Computed values

## Hg2PbGeP4 [I-4]
DFT (r2SCAN) results
mass density: 6.78 g/cm³
E_hull (compound itself excluded from the hull): 119 meV per atom
E_coh per atom: 2.56 eV atom⁻¹
density of states at the Fermi energy: 0.00 per eV per atom

## Ag₂Ga₂TeS₃ [No. 5]
DFT (r2SCAN) results
mass density: 5.10 g/cm³
E_hull (compound itself excluded from the hull): 25 meV per atom
E_coh per atom: 3.35 eV atom⁻¹

## Sc₂CuGa₈ intermetallic [No. 123]
DFT (r2SCAN) results
mass density: 6.42 g/cm³
E_hull (compound itself excluded from the hull): 18 meV per atom
E_coh per atom: 3.53 eV atom⁻¹
density of states at the Fermi energy: 0.34 per eV per atom

## Sn2WO5 [P21/c]
r²SCAN+rVV10 results
mass density: 6.36 g/cm³
E_hull (compound itself excluded from the hull): 29 meV per atom
E_coh per atom: 5.59 eV atom⁻¹